{"compound": "SrCa₈Pd₆", "space_group": "No. 148", "system": "neutral V_Pd defect, periodic cell with 30 atoms", "method": "BEEF-vdW", "density of states within about 0.4 eV of the Fermi level [states/eV per atom]": 0.496}
{"compound": "ordered In₁.₅Al₂.₅N₃P", "space_group": "No. 156", "system": "Zn_Al defect (site 2 of 5), 1 of 15 replaced", "method": "GGA-PBEsol", "density of states within about 0.4 eV of the Fermi level [states/eV per atom]": 0.081}
{"compound": "MgInVCl₆", "space_group": "No. 149", "system": "neutral interstitial vanadium, periodic cell with 27 atoms", "method": "DFT-LDA", "density of states within about 0.4 eV of the Fermi level [states/eV per atom]": 0.400, "spin polarisation near the Fermi level [%]": 100, "net spin moment of the cell [μB]": 11, "largest spin moment on one atom [μB]": 2.592}
{"compound": "SrIrSi", "space_group": "No. 129", "method": "HISS", "density of states within about 0.4 eV of the Fermi level [states/eV per atom]": 0.397}
{"compound": "Ca₆YSe₈", "space_group": "No. 225", "system": "neutral Hᵢ defect, periodic cell with 30 atoms", "method": "GGA-PBEsol", "density of states within about 0.4 eV of the Fermi level [states/eV per atom]": 0.277}
{"compound": "Ta₄Cr₇Mo", "space_group": "No. 35", "system": "close dopant pair", "method": "r2SCAN meta-GGA", "density of states within about 0.4 eV of the Fermi level [states/eV per atom]": 0.950, "interaction energy of the pair (negative for attraction) [eV]": -0.017}
{"compound": "IrNiGe₂Si₂", "space_group": "No. 166", "method": "HSE06 hybrid DFT", "density of states within about 0.4 eV of the Fermi level [states/eV per atom]": 0.233}
{"compound": "In6AlP3As4", "space_group": "Cm", "system": "neutral P vacancy (site 2 of 3), 42-atom cell", "method": "HSE12s", "density of states within about 0.4 eV of the Fermi level [states/eV per atom]": 0.310}